DFT-r2SCAN predicts that Ti substituting for Ru (site 1 of 3) in Ru2Ge3 (P-4c2) (1 in 16) has a calculated E_gap (HOMO-LUMO) of 0.000 eV.
SCAN+rVV10 gives the point defect Ge_{Pt}^0 in HfPtGe (Pnma, #62) (24-atom cell) a calculated E_gap (HOMO-LUMO) of 0.000 eV.
DFT (LDA) predicts that the point defect Pd_{Al} in RuAl2 (I4/mmm, #139) (25% Pd) has a calculated E_gap (HOMO-LUMO) of 0.000 eV.
DFT-HSE06 predicts that a neutral La interstitial in CaLa2RuO6 (P21/c) (40-atom cell) has a calculated E_gap (HOMO-LUMO) of 1.797 eV, a net magnetic moment of the simulation cell (spin only) of 5 μ_B and a largest local magnetic moment (spin contribution) of 1.317 μ_B.
DFT-r2SCAN predicts that the point defect V_{Si}^0 (site 7 of 8) in SnGe2Si4 (Imm2, #44) (28-atom cell) has a calculated E_gap (HOMO-LUMO) of 0.000 eV.
DFT-PBEsol gives Ag4Hg2Ge2PS7 (C2) (middle pair) a calculated E_gap (HOMO-LUMO) of 0.000 eV.
HSE06+D3(BJ) predicts that the point defect N_{S} in ZrSn2SSe5 (Cm, #8) (16.7% N) has a calculated E_gap (HOMO-LUMO) of 0.000 eV.
DD-r2SCANH predicts that Ru substituting for V in tetragonal LaVO4 (I41/amd) (1 in 6) has a calculated E_gap (HOMO-LUMO) of 2.850 eV, a net magnetic moment of the simulation cell (spin only) of 1 μ_B and a largest local magnetic moment (spin contribution) of 0.691 μ_B.
B3PW91 gives the point defect In_{Se}^0 (site 4 of 4) in In3Se2S (P3m1, #156) (48-atom cell) (remark: doubtful: the moment doesn't fit the electron count, so bands are partly filled on this k-mesh) a calculated E_gap (HOMO-LUMO) of 0.000 eV, a net magnetic moment of the simulation cell (spin only) of 0.500 μ_B and a largest local magnetic moment (spin contribution) of 0.104 μ_B.
r2SCANh gives Hg7STe6 (I-4m2, #119) a calculated E_gap (HOMO-LUMO) of 0.096 eV.
evGW0@r2SCAN gives Nb substituting for Ag (site 2 of 2) in Ag3AsS4 (Pmn21) (1 in 12) a calculated E_gap (HOMO-LUMO) of 0.728 eV.
DFT-PBEsol gives PbTl2OsO6 (R-3, #148) a calculated E_gap (HOMO-LUMO) of 0.000 eV.
DFT-HSE06 predicts that the point defect Cl_{Te} in Hg2SeTe (P-4m2, #115) (25% Cl) has a calculated E_gap (HOMO-LUMO) of 0.000 eV.
DFT-HSE06 predicts that the point defect Sb_{Sn} in SnPtS2Se2 (C2, #5) (1 in 4) has a calculated E_gap (HOMO-LUMO) of 0.000 eV.
SCAN+rVV10 predicts that I substituting for S (site 1 of 4) in AsTeS2 (P1) (25% I) has a calculated E_gap (HOMO-LUMO) of 0.000 eV.
DFT-HSE06 gives Sn substituting for Sb in Ba3Sb2P (P-62m) (25% Sn) (remark: doubtful: the run may have ended in a false, metastable or unconverged electronic or spin state) a calculated E_gap (HOMO-LUMO) of 0.000 eV.